{"compound": "initially bare (-111) surface of monoclinic HfO2 with sulfur replacing 3.1 oxygen atoms per square nanometer", "system": "reaction O(surface) + H2S(g) → S(surface) + H2O(g), 1.31 nm² cell", "method": "r2SCAN+rVV10", "remark": "not checked against measurements", "avg. reaction energy, zero to current coverage [eV]": -0.16, "average reaction energy from 1.5 per nm² to this coverage [eV]": 0.08}
{"compound": "Br adsorbed on clean Cu(110), coverage 2.8 nm⁻²", "system": "reaction Br(g) → Br(surface), 0.72 nm² cell", "method": "r2SCAN+rVV10", "remark": "this method missed its lab check", "avg. reaction energy, zero to current coverage [eV]": -3.55}
{"compound": "H adsorbed on clean Rh(111), coverage 12.1 nm⁻²", "system": "reaction 1/2 H2(g) → H(surface), 0.75 nm² cell", "method": "rev-vdW-DF2//r2SCAN+rVV10", "remark": "r2SCAN+rVV10 missed its lab check; its electronic state is in doubt; r2SCAN+rVV10's magnetism here may be an artefact", "avg. reaction energy, zero to current coverage [eV]": -0.49, "average reaction energy from 8.0 per nm² to this coverage [eV]": -0.46}
{"compound": "rearranged form of bare β-Si3N4(0001), after replacing 0.7 N per nm² by 3 Cl each", "system": "reaction N(surface) + 3 HCl(g) → 3 Cl(surface) + NH3(g), 1.50 nm² cell", "method": "RPA@PBEsol//r2SCAN+rVV10", "remark": "not checked against measurements; a rebuilt layer, which a real surface needn't reach; its edge-sharing tetrahedra may be unusually reactive", "avg. reaction energy, zero to current coverage [eV]": -6.33}
{"compound": "Cl adsorbed on clean Mo(100), coverage 1.3 nm⁻²", "system": "reaction HCl(g) → Cl(surface) + 1/2 H2(g), 0.79 nm² cell", "method": "rev-vdW-DF2//r2SCAN+rVV10", "remark": "r2SCAN+rVV10 missed its lab check; a rebuilt layer, which a real surface needn't reach; r2SCAN+rVV10's magnetism here may be an artefact", "avg. reaction energy, zero to current coverage [eV]": -2.30}
{"compound": "initially bare Al(111), after adsorbing 7.3 N per nm²", "system": "reaction NH3(g) → N(surface) + 3/2 H2(g), 0.83 nm² cell", "method": "RPBE//r2SCAN+rVV10", "remark": "r2SCAN+rVV10 missed its lab check; a rebuilt layer, which a real surface needn't reach", "avg. reaction energy, zero to current coverage [eV]": -0.28}
{"compound": "initially bare AlN(10-10), after adsorbing 2.2 Cl per nm²", "system": "reaction Cl(g) → Cl(surface), 0.93 nm² cell", "method": "HSE06//r2SCAN+rVV10", "remark": "not checked against measurements", "avg. reaction energy, zero to current coverage [eV]": -2.94}
{"compound": "clean p(2×2)-reconstructed Si(100) surface with asymmetric (buckled) dimers after uptake of 5.1 Br atoms/nm²", "system": "reaction HBr(g) → Br(surface) + 1/2 H2(g), 1.18 nm² cell", "method": "HSE06//r2SCAN+rVV10", "remark": "r2SCAN+rVV10 missed its lab check on metals", "avg. reaction energy, zero to current coverage [eV]": -1.73}
{"compound": "α-cristobalite SiO2(101) slab with 3.7 HF nm⁻² adsorbed on its F-covered face (initially 4.9 F nm⁻²)", "system": "reaction HF(g) → HF(surface, split or whole), 1.63 nm² cell", "method": "rev-vdW-DF2//r2SCAN+rVV10", "remark": "not checked against measurements; a rebuilt layer, which a real surface needn't reach", "avg. reaction energy, zero to current coverage [eV]": -0.50, "average reaction energy from 2.5 per nm² to this coverage [eV]": -0.54}
{"compound": "(0001)-oriented α-Al2O3 with 7.3 HBr/nm² adsorbed on a previously adsorbate-free surface", "system": "reaction HBr(g) → HBr(surface, split or whole), 1.37 nm² cell", "method": "HSE06//r2SCAN+rVV10", "remark": "not checked against measurements; a rebuilt layer, which a real surface needn't reach", "avg. reaction energy, zero to current coverage [eV]": -1.29, "average reaction energy from 5.1 per nm² to this coverage [eV]": -0.04}
{"compound": "O-covered TiN(100) at a coverage of 2.8 O atoms/nm², starting from the clean surface", "system": "reaction H2O(g) → O(surface) + H2(g), 0.71 nm² cell", "method": "rev-vdW-DF2//r2SCAN+rVV10", "remark": "not checked against measurements; a rebuilt layer, which a real surface needn't reach", "avg. reaction energy, zero to current coverage [eV]": -0.47}
{"compound": "clean (101) surface of anatase TiO2 with 5.2 O nm⁻² exchanged for F at a ratio of 2 F per O", "system": "reaction O(surface) + 2 HF(g) → 2 F(surface) + H2O(g), 1.16 nm² cell", "method": "HSE06//r2SCAN+rVV10", "remark": "not checked against measurements", "avg. reaction energy, zero to current coverage [eV]": -1.30, "average reaction energy from 3.4 per nm² to this coverage [eV]": -1.26}
{"compound": "initially bare Si0.5Ge0.5(100), with buckled dimers (p(2×2)), after adsorbing 3.3 Br per nm²", "system": "reaction HBr(g) → Br(surface) + 1/2 H2(g), 1.23 nm² cell", "method": "RPBE//r2SCAN+rVV10", "remark": "r2SCAN+rVV10 missed its lab check on metals; one random arrangement of the alloy", "avg. reaction energy, zero to current coverage [eV]": -1.31}
{"compound": "wurtzite ZnO(0001) slab prefluorinated with 5.6 bridge-site F/nm² and then modified by substituting 2 F for each of 2.8 O/nm²", "system": "reaction O(surface) + 2 HF(g) → 2 F(surface) + H2O(g), 1.08 nm² cell", "method": "RPBE//r2SCAN+rVV10", "remark": "not checked against measurements; a rebuilt layer, which a real surface needn't reach; the polar slab has an unscreened field", "avg. reaction energy, zero to current coverage [eV]": -1.29, "average reaction energy from 1.9 per nm² to this coverage [eV]": -1.27}
{"compound": "4H-SiC(0001), with one H on each top Si atom, after replacing 12.2 H per nm² by F", "system": "reaction H(surface) + HF(g) → F(surface) + H2(g), 0.98 nm² cell", "method": "RPBE//r2SCAN+rVV10", "remark": "r2SCAN+rVV10 missed its lab check on metals; a rebuilt layer, which a real surface needn't reach; on the hexagonally stacked one of this polytype's two terraces", "avg. reaction energy, zero to current coverage [eV]": -1.06, "average reaction energy from 9.2 per nm² to this coverage [eV]": -0.99}
{"compound": "H-covered amorphous InGaZnO4 (15.5 H/nm², initially bare)", "system": "reaction H(g) → H(surface), 1.16 nm² cell", "method": "r2SCAN+rVV10", "remark": "not checked against measurements; a rebuilt layer, which a real surface needn't reach; electrons probably enter the slab's conduction band, so it's sensitive to the cell and method; one patch of a glass that a learned potential made", "avg. reaction energy, zero to current coverage [eV]": -2.62}
{"compound": "Br adsorbed on clean Ag(100), coverage 6.0 nm⁻²", "system": "reaction HBr(g) → Br(surface) + 1/2 H2(g), 1.33 nm² cell", "method": "RPBE//r2SCAN+rVV10", "remark": "r2SCAN+rVV10 missed its lab check", "avg. reaction energy, zero to current coverage [eV]": -0.71}
{"compound": "clean p(2×2)-reconstructed Ge(100) surface with asymmetric (buckled) dimers after uptake of 1.6 O atoms/nm²", "system": "reaction O(g) → O(surface), 1.28 nm² cell", "method": "r2SCAN+rVV10", "remark": "this method missed its lab check on metals; a rebuilt layer, which a real surface needn't reach", "avg. reaction energy, zero to current coverage [eV]": -5.42}
{"compound": "Cl-covered NiAl(110) at a coverage of 13.0 Cl atoms/nm², starting from the clean surface", "system": "reaction 1/2 Cl2(g) → Cl(surface), 0.92 nm² cell", "method": "r2SCAN+rVV10", "remark": "this method missed its lab check; a rebuilt layer, which a real surface needn't reach", "avg. reaction energy, zero to current coverage [eV]": -2.06, "average reaction energy from 8.7 per nm² to this coverage [eV]": -1.76}
{"compound": "N adsorbed on clean Ru(0001), coverage 11.9 nm⁻²", "system": "reaction NH3(g) → N(surface) + 3/2 H2(g), 0.76 nm² cell", "method": "rev-vdW-DF2//r2SCAN+rVV10", "remark": "r2SCAN+rVV10 missed its lab check; a rebuilt layer, which a real surface needn't reach", "avg. reaction energy, zero to current coverage [eV]": 0.55}
{"compound": "hydroxyl-terminated monoclinic ZrO2(-111) with 4.5 bridging OH/nm², loaded with 1.5 HF/nm²", "system": "reaction HF(g) → HF(surface, split or whole), 1.33 nm² cell", "method": "RPBE//r2SCAN+rVV10", "remark": "not checked against measurements; a rebuilt layer, which a real surface needn't reach", "avg. reaction energy, zero to current coverage [eV]": -1.34, "average reaction energy from 0.8 per nm² to this coverage [eV]": -1.32}
{"compound": "monolayer MoS2, after adsorbing 11.5 H per nm²", "system": "reaction H(g) → H(surface), 1.40 nm² cell", "method": "rev-vdW-DF2//r2SCAN+rVV10", "remark": "not checked against measurements; a rebuilt layer, which a real surface needn't reach", "avg. reaction energy, zero to current coverage [eV]": -1.58}